Calculated properties

[DFT-r2SCAN] In-Ga-Zn oxide (amorphous, 2:1:2 metal atomic ratio), H atom (neighbours Ga at 1.61 Å (which has 3 O), Zn at 1.86 Å (3 O); nearest O at 2.65 and 2.72 Å) at an O vacancy holding one H (charge 0; as H on metal; the missing O was bonded to 2 Ga and 1 Zn; nearest metals Ga at 1.7 Å, Zn at 1.9 Å, Ga at 2.3 Å, Zn at 3.0 Å and In at 3.4 Å) (remark: a learned potential made the glass; it may ionize in a larger cell; this form is never the stable one in HSE06): net s spin on the atom (in its PAW sphere) = 0.019 electrons
[HSE06 on r²SCAN geometries] low-density amorphous structure of InGaZnO4 at 5.53 grams per cubic centimetre, In atom (neighbours O at 2.03, 2.05, 2.22, 2.26, 2.27 and 2.60 Å; nearest metal Zn at 3.13 Å; 4.59 Å from the defect) at an O vacancy holding one H (charge 0; as H on metal; the missing O was bonded to 2 In and 1 Ga; nearest metals In at 1.7 Å, In at 2.1 Å, Ga at 2.9 Å, Zn at 3.0 Å and Ga at 3.1 Å) (remark: a learned potential made the glass; it may ionize in a larger cell; this form is never the stable one in HSE06): net s spin on the atom (in its PAW sphere) = 0.002 electrons, net p spin on the atom (in its PAW sphere) = 0.000 electrons, net d spin on the atom (in its PAW sphere) = 0.000 electrons
[LAK on r²SCAN geometries] amorphous In-Ga-Zn oxide (In:Ga:Zn = 3:1:1), In atom (neighbours O at 2.10, 2.16, 2.21, 2.33 and 2.41 Å; H at 1.93 Å; nearest metal Zn at 2.85 Å; 1.93 Å from the defect) at an O vacancy holding one H (charge 0; as H on metal; the missing O was bonded to 2 In and 1 Zn; nearest metals In at 1.9 Å, Zn at 2.0 Å, In at 2.5 Å, Ga at 3.3 Å and In at 3.5 Å) (remark: a learned potential made the glass; it may ionize in a larger cell; this form is never the stable one in HSE06): net s spin on the atom (in its PAW sphere) = 0.007 electrons, net p spin on the atom (in its PAW sphere) = 0.009 electrons, net d spin on the atom (in its PAW sphere) = 0.003 electrons
[HSE06 on r²SCAN geometries] In-Ga-Zn oxide (amorphous, 1:1:2 metal atomic ratio), Zn atom (neighbours O at 1.88, 1.93 and 2.10 Å; H at 1.80 Å; nearest metal In at 2.75 Å; 1.8 Å from the defect) at an O vacancy holding one H (charge 0; as H on metal; the missing O was bonded to 3 In and 1 Zn; nearest metals Zn at 1.9 Å, In at 2.0 Å, In at 2.3 Å, In at 2.6 Å and Zn at 3.7 Å) (remark: a learned potential made the glass; it may ionize in a larger cell; this form is never the stable one in HSE06): net s spin on the atom (in its PAW sphere) = 0.010 electrons, net p spin on the atom (in its PAW sphere) = 0.008 electrons, net d spin on the atom (in its PAW sphere) = 0.014 electrons
[DFT-r2SCAN] In-Zn-O in the amorphous phase (In:Zn at. ratio 1:3), Zn atom (neighbours O at 1.96, 1.97 and 2.10 Å; nearest metal In at 2.96 Å; 5.23 Å from the defect) at an O vacancy holding one H (charge 0; as H on metal; the missing O was bonded to 2 In and 2 Zn; nearest metals In at 2.0 Å, Zn at 2.1 Å, Zn at 2.3 Å, In at 2.6 Å and Zn at 2.7 Å) (remark: a learned potential made the glass; it may ionize in a larger cell; this form is never the stable one in HSE06): net s spin on the atom (in its PAW sphere) = 0.048 electrons, net p spin on the atom (in its PAW sphere) = 0.033 electrons, net d spin on the atom (in its PAW sphere) = 0.009 electrons
[DFT-r2SCAN] amorphous Ga-Zn oxide (Ga:Zn = 1:1), H atom (neighbours Ga at 1.55 Å (which has 3 O); nearest O at 2.54 and 2.73 Å) at an O vacancy holding one H (charge 0; as H on metal; the missing O was bonded to 2 Ga and 1 Zn; nearest metals Ga at 1.8 Å, Ga at 1.8 Å, Ga at 3.5 Å, Zn at 3.6 Å and Zn at 3.6 Å) (remark: a learned potential made the glass; this form is never the stable one in HSE06): net s spin on the atom (in its PAW sphere) = 0.034 electrons
[LAK on r²SCAN geometries] Ga-Zn-O in the amorphous phase (Ga:Zn at. ratio 2:1), Zn atom (neighbours O at 1.93, 1.94, 2.21 and 2.34 Å; H at 1.75 Å; nearest metal Ga at 2.85 Å; 1.75 Å from the defect) at an O vacancy holding two H (charge +1; as H2; the missing O was bonded to 2 Ga and 2 Zn; nearest metals Ga at 2.2 Å, Ga at 2.3 Å, Zn at 2.3 Å, Zn at 2.4 Å and Zn at 3.4 Å) (remark: a learned potential made the glass; this form is never the stable one in HSE06): net s spin on the atom (in its PAW sphere) = 0.039 electrons, net p spin on the atom (in its PAW sphere) = 0.032 electrons, net d spin on the atom (in its PAW sphere) = 0.016 electrons
[LAK on r²SCAN geometries] In-Ga-Zn oxide (amorphous, 2:3:1 metal atomic ratio), O atom (neighbours Ga at 1.81 Å (which has 3 O), Ga at 1.88 Å (4 O), Ga at 2.07 Å (4 O); 1.85 Å from the defect) at an O vacancy holding one H (charge 0; as H on metal; the missing O was bonded to 1 In and 2 Ga; nearest metals Ga at 1.7 Å, In at 2.2 Å, Ga at 2.4 Å, Ga at 3.4 Å and Ga at 3.8 Å) (remark: a learned potential made the glass; this form is never the stable one in HSE06): net s spin on the atom (in its PAW sphere) = 0.007 electrons, net p spin on the atom (in its PAW sphere) = 0.070 electrons
[LAK on r²SCAN geometries] amorphous In-Ga-Zn oxide (In:Ga:Zn = 4:2:3), In atom (neighbours O at 2.02, 2.15, 2.15, 2.23 and 2.37 Å; nearest metal Zn at 2.96 Å; 2.27 Å from the defect) at an O vacancy with one H 3.5 Å away (charge 0; as H on metal; the missing O was bonded to 1 In, 1 Ga and 2 Zn; the metals nearest to the vacant site are In at 1.7 Å, In at 2.2 Å, In at 2.3 Å, Zn at 2.9 Å and Ga at 3.4 Å) (remark: a learned potential made the glass; this form is never the stable one in HSE06): net s spin on the atom (in its PAW sphere) = 0.017 electrons, net p spin on the atom (in its PAW sphere) = 0.029 electrons, net d spin on the atom (in its PAW sphere) = 0.010 electrons
[HSE06 on r²SCAN geometries] In-Zn-O in the amorphous phase (In:Zn at. ratio 1:2), O atom (neighbours Zn at 1.95 Å (which has 5 O), Zn at 1.97 Å (4 O), Zn at 2.00 Å (5 O), In at 2.14 Å (6 O); 3.02 Å from the defect) at an O vacancy with one H 2.7 Å away (charge 0; as H on metal; the missing O was bonded to 1 In and 3 Zn; the metals nearest to the vacant site are Zn at 1.8 Å, Zn at 1.9 Å, Zn at 1.9 Å, In at 2.6 Å and In at 2.9 Å) (remark: a learned potential made the glass; it may ionize in a larger cell; this form is never the stable one in HSE06): net s spin on the atom (in its PAW sphere) = 0.004 electrons, net p spin on the atom (in its PAW sphere) = 0.032 electrons
[LAK on r²SCAN geometries] Ga-Zn-O in the amorphous phase (Ga:Zn at. ratio 1:2), Ga atom (neighbours O at 1.87, 1.89 and 1.90 Å; nearest metal Zn at 2.77 Å; 1.71 Å from the defect) with the most spin in its sphere at an O vacancy holding one H (charge 0; as H on metal; the missing O was bonded to 2 Ga and 1 Zn; nearest metals Ga at 1.7 Å, Ga at 2.0 Å, Zn at 2.1 Å, Zn at 2.5 Å and Zn at 3.4 Å) (remark: a learned potential made the glass; this form is never the stable one in HSE06): net s spin on the atom (in its PAW sphere) = 0.113 electrons, net p spin on the atom (in its PAW sphere) = 0.102 electrons, net d spin on the atom (in its PAW sphere) = 0.005 electrons
[HSE06 on r²SCAN geometries] In-Ga-Zn oxide (amorphous, 1:1:4 metal atomic ratio), O atom (neighbours Zn at 1.91 Å (which has 4 O), Zn at 1.96 Å (4 O), In at 2.03 Å (2 O); 3.4 Å from the defect) at an O vacancy holding one H (charge 0; as H on metal; the missing O was bonded to 1 In and 2 Zn; nearest metals Zn at 1.8 Å, Zn at 1.9 Å, In at 2.5 Å, Zn at 2.8 Å and In at 3.0 Å) (remark: a learned potential made the glass; this form is never the stable one in HSE06): net s spin on the atom (in its PAW sphere) = 0.005 electrons, net p spin on the atom (in its PAW sphere) = 0.099 electrons